Computed values

Calculations on the point defect Zr(Y) in Cs₃Y(PO₄)₂ (P2₁, #4) (Wyck. 2a, frac. coords. 0.16 0.15 0.66) with r2SCAN with HSE06 band edges yield an emission width at 300 K (hole capture at charge 0) of 0.83 eV.
Calculations on the point defect N(O) in CaAlSiO₄F (C2/c, #15) (at (0.1, 0.21, 0.61), Wyckoff 8f) with r2SCAN with HSE06 band edges yield an emission width at 300 K (electron capture at charge 0) of 0.84 eV.
With r2SCAN with HSE06 band edges, we obtain for the point defect V(O) in Ti₃Sn₇O₂₀ (Cmmm, #65) (Wyckoff position 8o (0.2, 0, 0.3)) (remark: further charges may be stable) an emission width at 300 K (hole capture at charge 0) of 0.63 eV.
With r2SCAN with HSE06 band edges, we obtain for the point defect O(P) in BaP₁₀ (Cmc2₁, #36) (Wyck. 4a, frac. coords. 0 0.19 0.58) an emission width at 300 K (electron capture at charge 0) of 0.27 eV.
Calculations on the point defect N(B) in zinc-blende boron nitride with HSE06 yield an emission width at 300 K (electron capture at charge +1) of 0.81 eV.
With r2SCAN with HSE06 band edges, we obtain for O vacancy in rhombohedral Ca3SiO5 (R3m) (site 3a at 0 0 0.94) (remark: further charges may be stable; The perfect crystal gains by a distortion that a defect or a carrier set off in another calculation, so it is probably unstable at 0 K, and these numbers are for the undistorted form) an emission width at 300 K (hole capture at charge +1) of 0.75 eV.
Calculations on the point defect Beᵢ in beta-beryllium oxide with r2SCAN with HSE06 band edges (remark: further charges may be stable) yield an emission width at 300 K (hole capture at charge +1) of 1.14 eV.
With DD-RSH-CAM, we obtain for S on O's site in HfZrO4 (P21) (site 2a at 0.43 0.14 0.37) (remark: further charges may be stable) an emission width at 300 K (hole capture at charge -1) of 0.56 eV.
Calculations on the point defect Mg(Ga) in La₃GaO₆ (Cmc2₁, #36) with r2SCAN with HSE06 band edges yield an emission width at 300 K (electron capture at charge 0) of 0.65 eV.
Calculations on Te on I's site in ScI3 (R-3) with r2SCAN+rVV10 with HSE06 band edges yield an emission width at 300 K (electron capture at charge 0) of 0.36 eV.
With r2SCAN with HSE06 band edges, we obtain for the point defect V(Bi) in SrBi₂O₆ (P3̄1m, #162) an emission width at 300 K (electron capture at charge +3) of 0.48 eV.
With r2SCAN with HSE06 band edges, we obtain for the point defect C(O) in Y₃ONS₂ (C2/m, #12) (remark: further charges may be stable) an emission width at 300 K (hole capture at charge -1) of 0.44 eV.
Calculations on the point defect V(S) in CaCuSF (P4/nmm, #129) with r2SCAN with HSE06 band edges (remark: further charges may be stable) yield an emission width at 300 K (hole capture at charge -1) of 0.47 eV.
With r2SCAN+rVV10 with HSE06 band edges, we obtain for the point defect F(Se) in Ge₈Se₇S (P1̄, #2) (2i Wyckoff site with reduced coordinates (0.03, 0.52, 0.15)) an emission width at 300 K (electron capture at charge 0) of 0.23 eV.
Calculations on interstitial H in BiGaTeO6 (P312) with r2SCAN with HSE06 band edges yield an emission width at 300 K (hole capture at charge -1) of 0.69 eV.
With r2SCAN+rVV10 with HSE06 band edges, we obtain for the point defect S(Cl) in SiS2-type beryllium chloride an emission width at 300 K (electron capture at charge 0) of 0.54 eV.
Calculations on the point defect V(Te) in Al₂TeSe₂ (I4₁md, #109) with r2SCAN+rVV10 with HSE06 band edges (remark: further charges may be stable) yield an emission width at 300 K (hole capture at charge -1) of 0.40 eV.
With r2SCAN with HSE06 band edges, we obtain for Fe on Mg's site in MgTe2O5 (Pbcn) (remark: further charges may be stable) an emission width at 300 K (electron capture at charge +1) of 0.53 eV.
Calculations on the point defect V(Pb) in laurionite-type lead hydroxyiodide with r2SCAN with HSE06 band edges yield an emission width at 300 K (electron capture at charge -1) of 0.56 eV.
With HSE06, we obtain for F on O's site in alpha-V2O5 (Pmmn) (site 4e at 0.25 0.1 0.49) an emission width at 300 K (hole capture at charge 0) of 0.70 eV.
With r2SCAN with HSE06 band edges, we obtain for the point defect V(Se) in BiRuSe (P2₁/c, #14) an emission width at 300 K (hole capture at charge -2) of 0.18 eV.
With r2SCAN with HSE06 band edges, we obtain for the point defect Mg(Ga) in Zn₂GaO₂N (Cmc2₁, #36) an emission width at 300 K (electron capture at charge 0) of 0.38 eV.
Calculations on a vanadium substitutional on titanium in TiAs₂O₇ (titanium pyroarsenate) (C2/c, #15) with r2SCAN with HSE06 band edges yield an emission width at 300 K (electron capture at charge +1) of 0.65 eV.
With r2SCAN with HSE06 band edges, we obtain for the point defect Fᵢ in cubic KY₃F₁₀ an emission width at 300 K (electron capture at charge 0) of 0.87 eV.